DFT results

optB86b-vdW on r2SCAN geometries predicts that Cu on W's site in WC (P-6m2) (remark: not checked against measurements) has a solution energy (against bulk Cu and bulk W) of 4.60 eV.

scalar-relativistic CCSD(T) predicts that the Ne + Cl system (two neutral atoms in free space) (lowest electronic state found, relative to the separated-atom limit) (remark: not checked against measurements) has an interaction energy (1 Å apart) of 37.05 eV, an interaction energy (1.1 Å apart) of 25.16 eV, an interaction energy (1.2 Å apart) of 17.77 eV, an interaction energy (1.3 Å apart) of 12.79 eV, an interaction energy (1.4 Å apart) of 9.168 eV and an interaction energy (1.5 Å apart) of 6.480 eV.

CCSD(T)//ωB97X-D3(BJ) gives the gas-phase ion-pair formation e⁻ + YOCl → YO⁺ + Cl⁻ + e⁻ (remark: not checked against measurements) a thermochemical threshold energy at 0 K of 7.22 eV.

r2SCAN ΔSCF on r2SCAN+rVV10 geometries gives a Si atom (in SiH3; bonded to 3 H, and to 2 O of the surface) of reacted SiH3Cl (split into SiH3 (on Hf and O) and Cl (on Hf)) on monoclinic HfO<sub>2</sub>(-111) hydroxylated to 2.3 bridged and 2.3 terminal OH groups/nm² (0.76 nm⁻² coverage) (remark: its lab check passed, but had no case like this; other products may be lower) a core-level Si 2p3/2 binding energy (from the vacuum level of the adsorbate-free surface, calibrated to one measured line) of 106.64 eV.

DLPNO-CCSD(T)/CBS//B3LYP-D4 plus ωB97M-V/SMD solvation predicts that the aqueous reaction H3PO4 + Ga(OH)2(PH2)(H2O) → P(O)(OH)2(OGa(OH)2(H2O)) + PH3 (undissociated molecules at 1 mol/L in pure water, no explicit solvent) (remark: checked against only a few measurements) has a Gibbs energy of reaction at 25 °C of -52.4 kJ/mol.

harmonic transition-state theory on optB88-vdW//rev-vdW-DF2 predicts that F atom transfer from adsorbed AlH<sub>2</sub>F to the Al-terminated RuAl(100) surface, leaving AlH<sub>2</sub>* (remark: the same calculation in rev-vdW-DF2 missed its lab check on barriers) has a log10 of the forward rate constant in s⁻¹ (200 °C) of 5.0, a log10 of the forward rate constant in s⁻¹ (300 °C) of 6.4, a log10 of the forward rate constant in s⁻¹ (400 °C) of 7.4, a log10 of the backward rate constant in s⁻¹ (300 °C, per site at unit coverages) of 8.3 and a log10 of the reaction probability per collision from the gas (300 °C) of 0.0.

transition-state theory on r2SCAN-D4//PBE0-D3(BJ) predicts that the gas-phase reaction Ga(iBu)3 → GaH(iBu)2 + Me2C=CH2 (remark: not checked against measurements) has a log10 of the high-pressure rate constant in s⁻¹ (200 °C) of 0.6, a log10 of the high-pressure rate constant in s⁻¹ (300 °C) of 2.9 and a log10 of the high-pressure rate constant in s⁻¹ (400 °C) of 4.5.

rev-vdW-DF2 predicts that the band of the O-H stretch of weakly hydrogen-bonded OH bonded to Ga and Si (one mode per cell) at the reacting site after the step O-H* + GaMe3 → O-GaMe2* + CH4 on α-cristobalite SiO<sub>2</sub>(101) with a single-silanol density of 4.9 nm⁻² (1.6 nm² supercell) (remark: such values missed their lab check in r2SCAN+rVV10; the product may have lower forms) has a harmonic wavenumber of 3433 cm-1.

ωB97M-V/SMD//B3LYP-D4 predicts that the aqueous Sn(OH)<sub>3</sub>-OSn(OH)<sub>3</sub> + NH<sub>3</sub> reaction (Sn–O cleavage, SnO<sub>2</sub> cluster model) (extra explicit waters: 3, etchant: 1 M, path: new group binds to the metal first) (remark: this method missed its lab check; the metal has fewer neighbors than in many solids, so may react far more easily than its film; the metal may hold too few waters; ωB97M-V's barriers on metals are below measured ones; forms with a further bridge, which can be much lower, were left out) has a gas-phase electronic part of the Gibbs energy barrier at 25 °C of 85.6 kJ/mol, a continuum solvation part of the Gibbs energy barrier at 25 °C of -35.0 kJ/mol, a zero-point part of the Gibbs energy barrier at 25 °C of 2.5 kJ/mol, a thermal enthalpy part of the Gibbs energy barrier at 25 °C of -2.0 kJ/mol and an entropic (-TΔS) part of the Gibbs energy barrier at 25 °C of 4.6 kJ/mol.

transition-state theory on rev-vdW-DF2//r2SCAN+rVV10 gives bis(ethylcyclopentadienyl)ruthenium adsorbed on a full inhibitor layer of acetylacetone (enol) (bound by Hacac + OH* → C5H7O2* + H2O; 2.8 per nm²) on model of the native oxide film on cobalt, wurtzite CoO(0001) with bridging OH at a surface density of 5.7 nm⁻² (1.40 nm² periodic slab, gas held at 10 Pa) (remark: not checked against measurements; this method nearly closes the oxide's gap; with estimated vibrations) a log10 of the equilibrium fractional coverage by the intact molecule, ignoring reactions (250 °C) of -8.6.

RPBE predicts that hcp Os (10-16)[1-210] symmetric tilt grain boundary (remark: not checked against measurements) has a work of separation of 4.46 J/m².

HSE06 ΔSCF on r2SCAN geometries gives a Ga atom (with a share of the trapped electrons; neighbours O at 1.92, 1.94 and 1.97 Å; nearest metal Ga at 2.87 Å; 1.43 Å from the defect) at an O vacancy (charge 0; the missing O was bonded to 4 Ga; nearest metals Ga at 1.4 Å, Ga at 2.0 Å, Ga at 2.1 Å, Ga at 2.2 Å and Ga at 3.4 Å) in amorphous Ga2O3 (remark: not checked against measurements; a learned potential made the glass) a core-level Ga 2p binding-energy shift (relative to its element's mean in the defect-free film) of -1.01 eV.

LAK on r2SCAN geometries gives a Zn atom (bonded to 4 O at 1.93 to 2.07 Å) in low-density a-InGaZnO<sub>4</sub> model with ρ = 4.75 g·cm⁻³ (pristine, quenched model 3) (remark: such values missed their lab check; a learned potential made the glass) a quadrupole coupling C_Q of ⁶⁷Zn of 18.4 MHz.

HISS gives Rh in an interstitial position (Rh<sub>i</sub>) in 4H-SiC (total spin moment of 0 μB in the +3 charge state and 1 μB in the +2 charge state) (remark: such values missed their lab check) a relaxation energy (charge +3, from the geometry of charge +2) of 0.49 eV, a Huang Rhys factor (charge +3, from the geometry of charge +2) of 7.3, an effective phonon energy (charge +3, along the +3/+2 configuration coordinate) of 62 meV, a relaxation energy (charge +2, from the geometry of charge +3) of 0.46 eV, a Huang Rhys factor (charge +2, from the geometry of charge +3) of 7.1 and an effective phonon energy (charge +2, along the +3/+2 configuration coordinate) of 59 meV.

r2SCAN+rVV10 gives a surface O atom (bonded to H and 2 Al, and to Ti of the adsorbate; 0.1 Å above the adsorbate-free surface's top heavy atom; one of 2 alike) beside the adsorbed product of the step O-H* + Ti(OiPr)4 → O-Ti(OiPr)3* + iPrOH on hydroxylated alpha-phase Al<sub>2</sub>O<sub>3</sub> (0001) with 15.3 × 10¹⁴ bridging OH groups per cm² (0.73 nm⁻² coverage) (remark: the product may have lower forms) a bond length O-H of 0.97 Å, a shortest bond length O-Al of 1.87 Å, a longest bond length O-Al of 2.04 Å and a bond length O-Ti (to the adsorbate) of 2.25 Å.

ωB97M-V//ωB97X-D3(BJ) gives the gas-phase dissociation Zn(acac) → Zn + acac (acac: acetylacetonato) (remark: not checked against measurements) a bond dissociation energy at 0 K of 1.63 eV.

harmonic transition-state theory on optB88-vdW//rev-vdW-DF2 predicts that the surface reaction CH<sub>3</sub>C(O)NCH(ads) + O(ads) → CH<sub>3</sub>C(O)NC(ads) + OH(ads) on Cu(111) (remark: the same calculation in rev-vdW-DF2 missed its lab check on barriers) has a log10 of the forward rate constant in s⁻¹ (200 °C, per site at unit coverages) of 7.7, a log10 of the forward rate constant in s⁻¹ (300 °C, per site at unit coverages) of 8.9, a log10 of the forward rate constant in s⁻¹ (400 °C, per site at unit coverages) of 9.7 and a log10 of the backward rate constant in s⁻¹ (300 °C, per site at unit coverages) of 3.1.

ωB97M-V/SMD//B3LYP-D4 predicts that the second transition state in the aqueous oxidation of the Si-H bond of SiH(SiH3)2-H (a cluster model of silicon) by H2O2 with F⁻ (3 further explicit waters, etchant at 1 mol/L, its parts already together, multistep oxidation; at this point: H-O forms, Si-H breaks, O-O breaks and H transfer) has a Si-H Wiberg bond order (bond to the leaving group) of 0.57, an intrinsic atomic orbital charge on the central Si of 0.53 e and an intrinsic atomic orbital charge on the leaving H of -0.21 e.

r2SCAN meta-GGA predicts that interstitial H in a non-crystalline In-Ga-Zn mixed oxide (In:Ga:Zn = 2:1:2 by moles of metal) (averaged over O sites coordinated by 1 In, 1 Ga and 1 Zn) (remark: a learned potential made the glass; not checked against measurements) has an energy relative to the average O site (charge +1) of -0.11 eV.

HSE06 on r2SCAN+rVV10 geometries predicts that V_O point defect at the 180° DW on (100) in o-ZrO<sub>2</sub> (Pca2_1) (with the tetragonal pattern reversed and the polar layers in register, charge +2, defect at (0.25, 0.25, 0.25) of the non-polar parent's cell, 4-fold O site, one defect per 51 Å² of wall, wall moving with oxygen crossing the cation plane) (remark: not checked against measurements) has a barrier for the same area of wall without the defect of 0.079 eV.

ωB97M-V//r2SCAN+rVV10 predicts that the reaction Zr(CH3)* + F* + Al(CH3)3(g) → Zr(CH3)2* + AlF(CH3)2(g) at a top Zr atom (originally bonded to 6 F) on β-ZrF4(-111) (1.80 nm² cell) (remark: not checked against measurements) has a reaction energy of the ligand's uptake of 0.82 eV.

ωB97M-V//r2SCAN+rVV10 gives the reaction AsH3 → AsH2* + H* (with the H going to the surface's N, opening one of the surface's Si-N bonds) on NH<sub>2</sub>/NH-terminated amorphous Si<sub>3</sub>N<sub>4</sub> (4.3 NH<sub>2</sub>/nm², 4.3 NH/nm²) (1.16 nm² surface unit cell) (remark: not checked against measurements; its edge-sharing tetrahedra may be unusually reactive; one patch of a glass that a learned potential made; the slab has a lower form) a reaction energy (from the separated reactants to the adsorbed products) of -0.10 eV.

HSE06 hybrid DFT gives C occupying one Si site near the interface between (1-100)-oriented 4H-SiC and its SiO<sub>2</sub> overlayer (1.1 Å into the 4H-SiC from interface 1, at a site bonded to 3 C + 1 O) (remark: one site in one model; one charge is only metastable; this method missed its lab check) a transition level above valence band of 4H-SiC (+1/0) of -0.18 eV, a transition level below conduction band of 4H-SiC (+1/0) of 3.32 eV, a transition level above valence band of amorphous SiO2 (+1/0) of 1.97 eV, a transition level below conduction band of amorphous SiO2 (+1/0) of 5.50 eV, a transition level above valence band of 4H-SiC (0/-1) of 3.67 eV and a transition level below conduction band of 4H-SiC (0/-1) of -0.53 eV.

RPBE on r2SCAN geometries predicts that W migration by the vacancy mechanism in Ru (P63/mmc) (on Ru's site, paired with a vacancy of Ru) (remark: the same calculation in r2SCAN missed its lab check on differences between solutes) has an activation energy of diffusion with equilibrium vacancies of 4.78 eV and an activation energy of diffusion at a fixed vacancy concentration of 2.13 eV.